Compound	System	Theory	Remark	ν̃_harm [1/cm]
otherwise H-covered Si(001)-2×1, with its top layer of Ge	band of the scissor of BH2 bonded to two Ge (one mode per cell) at the reacting site after the step B2H6(g) → BH3* + BH3(g) (at the two atoms of one dimer (bare Ge and bare Ge)), in-plane cell area of 2.4 nm²	DFT (PBEsol)	the product may have lower forms	1006
amorphous SiO2 with 4.1 OH/nm²	band of the Hf-N stretch of N bonded to two C and Hf (mixed with the rock of CH3 bonded to N; the 2nd highest in wavenumber of 3 such; one mode per cell) at the reacting site after the step O-H* + Hf(NEtMe)4 → O-Hf(NEtMe)3* + HNEtMe, in-plane cell area of 1.5 nm²	rev-vdW-DF2	such values missed their lab check in r2SCAN+rVV10; one small patch, and a learned potential made the glass; the product may have lower forms	517